Calculated properties

At the HISS level, amorphous gallium zinc oxide (2:1 Ga:Zn) with one O replaced by Cl (at an O site with original bond lengths of 1.82 and 1.84 Å (Ga–O) and 1.95 Å (Zn–O)) (remark: a learned potential made the glass; not checked against measurements; one site in one model; includes a lasting rearrangement of the glass) shows a charge-state transition level (+1/-1) under the CBM of -0.22 eV.

At the r2SCAN+rVV10 level, a C atom (bonded to 2 O and C, and to Si of the surface) of intact adsorbed acetic acid on clean (010)-oriented NiSi surface (Pnma convention, b shorter than a and c) (adsorbed at an areal density of 0.89/nm²) (remark: the thin slab distorts; the surface is metastable, as it has a lower form; at best metastable, as a reacted form is lower) shows a shortest C–O bond length of 1.40 angstrom, a length of the longest carbon–oxygen bond of 1.49 angstrom, a carbon–carbon bond length of 1.50 angstrom, a C–Si bond length to the surface of 1.99 angstrom and a z − z(top heavy atom of the adsorbate-free surface) of 1.7 angstrom.

According to ωB97M-V//ωB97X-D3(BJ), the O2CH⁻ + Ca DEA channel of gaseous Ca(O2CH) (remark: not checked against measurements) has a thermochemical threshold at 0 K of 1.11 eV.

According to HSE06+rVV10 on r2SCAN+rVV10 geometries, free-standing h-BN monolayer with one B vacancy, the 3 atoms bordering it swapped for O, plus one K adatom (remark: the same calculation in r2SCAN+rVV10 missed its lab check) has an adsorption energy at the most stable site, relative to the isolated atom (positive = bound) of 0.45 eV, a transition-state energy for penetration relative to the free atom of 5.96 eV, an energy at the most stable site relative to an adatom on the pristine sheet of -0.26 eV and a relative energy of the pass-through transition state (zero: adatom on pristine sheet) of 6.15 eV.

At the r2SCAN+rVV10 level, the etch step CF4(g) → CF2 (on 1 O) + 2 F (each on 1 Ti) (CF4 breaking its C-F bond) on bare (001) face of tetragonal-phase SrTiO3, terminated by a TiO2 plane (A = 1.21 nm² per surface cell) shows a ΔE_ZPE for the barrier measured from the adsorbed state of -0.06 eV, a zero-point energy correction to the transition-state energy, relative to the separated reactants of -0.04 eV, a ΔZPE_ads (before reaction) of 0.02 eV and a ZPVE correction to ΔE_rxn (product relative to separated reactants) of 0.02 eV.

According to r2SCAN with a full core hole, an O atom (neighbours Ga at 1.86 Å (which has 4 O), In at 2.05 Å (5 O), In at 2.28 Å (6 O), In at 2.57 Å (6 O); 2.08 Å from the defect) at an O vacancy (charge +2; the missing O was bonded to 2 In and 1 Ga; nearest metals In at 2.0 Å, In at 2.2 Å, Ga at 2.3 Å, In at 3.6 Å and Zn at 3.8 Å) in amorphous mixed oxide of indium, gallium and zinc in the atomic proportions 10:1:1 (broadening of 1 eV, energy axis shifted so the ZnO peak matches experiment) (remark: such values missed their lab check; a learned potential made the glass; includes a lasting rearrangement of the glass) has an O K-edge onset energy (σ = 0.25 Mb) of 531.26 eV, an intensity-weighted mean energy of the O K-edge absorption (528–548 eV) of 538.50 eV, a photon energy of the 1st of 3 absorption maxima at the oxygen K edge of 534.6 eV, an O K-edge absorption peak energy (2nd of 3 peaks) of 538.8 eV and an E_peak (O K-edge absorption, peak 3 of 3) of 545.3 eV.

At the ωB97M-V//ωB97X-D3(BJ) level, the gas-phase dissociative electron attachment e⁻ + Si(OH)3(OEt) → Si(OH)3 + OEt⁻ (remark: not checked against measurements) shows a thermochemical threshold at 0 K of 3.76 eV.

According to HSE06 on r2SCAN+rVV10 geometries, polar orthorhombic (Pca21) HfO2 with La on 6.25% of the cation sites and compensating vacancies on 1.56% of the O sites ((111) film at -2% biaxial strain, one quasi-random Hf30La2O63 cell) (remark: not checked against measurements) has a calculated bandgap energy (counting any defect levels) of 5.06 eV.

At the TASK on r2SCAN geometries level, heavily tellurium-doped 3C-SiC (F-43m) with 1.56% silicon-site substitution (7.6×10²⁰ cm⁻³) (periodically doped with neutral impurities, r2SCAN cell parameters from before doping, excluding SOC) (remark: not checked against measurements) shows a ΔEV on doping (host-core aligned) of -0.046 eV, a remaining spectral weight at the top of the valence band of 98 %, a Te-projected weight of the valence-band edge of 0.2 %, a ΔEC on doping (host-core aligned) of -0.163 eV, a spectral weight retained by the conduction band edge of 98 % and a percentage contribution of tellurium to the conduction band minimum (CBM) of 8.4 %.

At the rev-vdW-DF2//r2SCAN+rVV10 level, the reaction Cl* + H* → HCl(g) (recombinative desorption; both atoms leave one Ge atom) with both atoms from the first of two neighbouring top atoms that aren't dimerised (GeH-Cl and GeH-H) on otherwise H-covered Ge(001)-2×1, strained by −1.5% in its plane (2.48 nm² cell) (remark: r2SCAN+rVV10 missed its lab check on barriers) shows an activation energy Ea of 1.63 eV and a reverse activation barrier measured from the adsorbed final state of 0.66 eV.

According to DD-r2SCAN, B on Si's site next to O on C's site in 4H-SiC in P63mc (in its lowest form at each charge) (remark: not checked against measurements) has a lowest principal elastic dipole moment at charge 0 (positive sign: defect expands the lattice) of -15.1 eV, an intermediate principal elastic dipole component, charge 0 (sign convention: positive = expansive) of -13.7 eV and a largest eigenvalue of the defect force-dipole tensor at charge 0 (positive when the defect expands the lattice) of 4.2 eV.

According to HSE06-D3(BJ)//r2SCAN+rVV10, the reaction O-GaEt2* + NH3 → O-GaEt(NH2)* + C2H6 (co-reactant's ligand exchange; following O-H* + GaEt3 → O-GaEt2* + C2H6; the grafted Ga is bonded to one O and one OH of the surface) on α-cristobalite SiO2(101) with 4.9 single silanols per nm² (1.63 nm² cell) (remark: not checked against measurements) has an E_ads of the unreacted molecule (negative = bound) of -1.03 eV, an energy of the separated products relative to the separated reactants of -0.40 eV, a best-site reaction energy including product desorption, from separated reactants to separated products (best of the sites found) of -0.79 eV, a product-complex energy relative to the separated reactants (products adsorbed, not yet desorbed) of -0.70 eV and a product desorption energy of 0.30 eV.